{"formula": "CHfNNb", "sg": "R3m", "xc": "LDA", "D(E) averaged from about 0.4 eV below to about 0.4 eV above EF [states/eV per atom]": 0.314}
{"formula": "AlGaZnO4", "sg": "Imma", "xc": "r2SCAN+rVV10", "formation energy [eV/atom]": -2.50}
{"formula": "(11-20) ordered Mg0.5Hg0.5Se surface", "sg": "R3m", "case": "8.6 Å film", "xc": "HSE06@PBE", "computed minimum direct energy gap [eV]": 2.173}
{"formula": "AlInO3", "sg": "R3m", "xc": "MACE-MPA-0 (machine-learned potential)", "remark": "without LO-TO splitting", "top zone-centre optical mode [1/cm]": 620}
{"formula": "Pt2S2Se4Sn", "sg": "C2", "case": "sheet, 2 layers", "xc": "r2SCAN+D3(BJ)", "hole effective mass (harmonic mean over directions) [m0]": 1.101}
{"formula": "alpha-MgPd3", "sg": "I4/mmm", "case": "substitutional cadmium impurity at the palladium site (site 1 of 3), 16.7% Cd", "xc": "PBEsol", "D(E) averaged from about 0.4 eV below to about 0.4 eV above EF [states/eV per atom]": 0.329}
{"formula": "Mg4O7Zn3", "sg": "R-3m", "xc": "MACE-MPA-0 (machine-learned potential)", "elastic stiffness coefficient c44 [GPa]": 69.41, "νH": 0.279}
{"formula": "ordered Mg0.8Zn0.1Cd0.1O", "sg": "P2/m", "xc": "PBE", "conduction-band effective mass [m0]": 0.38}
{"formula": "(100) AsGaNi2 surface", "sg": "Pmn21", "case": "3.4 Å film", "xc": "MACE-MPA-0 (machine-learned potential)", "surface formation energy [J m⁻²]": 0.90}
{"formula": "(001) gallium dichloride surface", "sg": "Pnna", "case": "9.5 Å film", "xc": "PBEsol", "ionization potential [eV]": 6.95}
{"formula": "(100) bct tin surface", "sg": "I4/mmm", "case": "9.9 Å film", "xc": "PBEsol", "surface formation energy [J m⁻²]": 0.53, "experimental value": "Sn (I41/amd): mean surface energy 0.68 J/m² (at the melting point)"}
{"formula": "In2Al3As4Sb", "sg": "R3m", "xc": "LDA", "remark": "doubtful: it includes the strain energy of another functional's geometry", "formation energy [eV/atom]": -0.31}
{"formula": "(100) AsCa4OSb surface", "sg": "I4mm", "case": "11.4 Å film", "xc": "PBEsol", "vacuum work function [eV]": 3.11}
{"formula": "(11-20) Cd2STe2Zn surface", "sg": "P3m1", "case": "8.6 Å film", "xc": "PBEsol", "average nearest-neighbour interatomic distance [Å]": 2.539, "distance between the top and bottom atomic planes of the slab [Å]": 7.493, "shortest interatomic distance [Å]": 2.457}
{"formula": "4H-germanium", "case": "neutral germanium vacancy (site 2 of 2), 32-atom cell", "xc": "PBEsol", "mean outward NN displacement Δr around the defect [Å]": -0.310, "largest host-atom relaxation distance [Å]": 0.336}
{"formula": "(010) As2MoNb surface", "sg": "P21/m", "case": "6.9 Å film", "xc": "LDA", "D(E) averaged from about 0.2 eV below to about 0.2 eV above EF [states/eV per atom]": 0.665}
{"formula": "(11-20) cadmium sulfide surface", "sg": "P63/mmc", "case": "11.5 Å film", "xc": "HSE06@PBE", "computed minimum direct energy gap [eV]": 2.261, "experimental value": "bulk CdS (P63mc): band gap 2.4 eV (295 K)"}
{"formula": "LaMg2O6Ta", "sg": "R-3", "case": "substitutional barium impurity at the lanthanum site, 1 in 4", "xc": "LDA", "total magnetic moment per cell [Bohr magnetons]": 1, "maximum spin magnetic moment on a single atom [Bohr magnetons]": 0.081}
{"formula": "(001) Ge3Sn4 surface", "sg": "C2/m", "case": "12.1 Å film", "xc": "LDA (VWN)", "D(E) averaged from about 0.2 eV below to about 0.2 eV above EF [states/eV per atom]": 0.430}
{"formula": "(110) CeHfN2 surface", "sg": "P4/mmm", "case": "7.1 Å film", "xc": "MACE-MPA-0 (machine-learned potential)", "surface formation energy [J m⁻²]": 0.87}
{"formula": "ordered W0.5Mo0.5S1.75Se0.25", "sg": "P3m1", "case": "substitutional vanadium impurity at the molybdenum site (next to 3 S and 3 Se), 16.7% V", "xc": "r2SCAN+rVV10", "computed width of the largest electronic gap close to EF [eV]": 0.482, "computed E_gap (HOMO-LUMO) [eV]": 0.000}
{"formula": "alpha-NaS", "sg": "P-62m", "xc": "PBE", "formation energy [eV/atom]": -0.98, "experimental value": "formation enthalpy -201.3 kJ/mol (298 K)"}
{"formula": "(100) beta-tin-type indium antimonide surface", "sg": "I-4m2", "case": "9.0 Å film", "xc": "PBE", "average nearest-neighbour interatomic distance [Å]": 3.037, "distance between the top and bottom atomic planes of the slab [Å]": 6.195, "shortest interatomic distance [Å]": 3.004}
{"formula": "tolbachite (copper(II) chloride)", "sg": "C2/m", "case": "sheet, 4 layers", "xc": "r2SCAN+D3(BJ)", "magnetization M [Bohr magnetons per atom]": 0.33}